First-principles data

1. TiSeS4 in P2/m: DFT-r2SCAN onset of strong absorption (10 per μm) 1.110 eV, reflectance at 589 nm 34.07 %, refractive index at 589 nm 2.917, extinction coefficient at 589 nm 1.534, refractive index at 193 nm 0.855, extinction coefficient at 193 nm 2.189
2. Y₄Ag₃Zn in P4/mmm: WC (remark: doubtful: it includes the strain energy of another functional's geometry) formation energy -0.4 eV per atom
3. Fe₃Co₃Ni₄ in P3m1: DFT-PBEsol volume 11 Å³ per atom
4. La4IrO7 in C2/m, at 8 GPa: MACE-MPA-0 (machine-learned potential) volume 15 Å³ per atom
5. GaIn₄P₂As₃ in R3m: DFT-HSE06 (remark: doubtful: it includes the strain energy of another functional's geometry) formation energy -0.4 eV per atom
6. K₃MnO₄ in I4̄2m: DD-RSH-CAM theoretical band gap 6.5 eV
7. Sn₃S₄Te₂ in P3̄m1, in the Ti₃S₄Te₂ lattice: mBEEF theoretical band gap 0.0 eV
8. Sb₃AsP₁₂ in R3m: DFT-r2SCAN density of states within about 0.4 eV of the Fermi level 0.182 states/eV per atom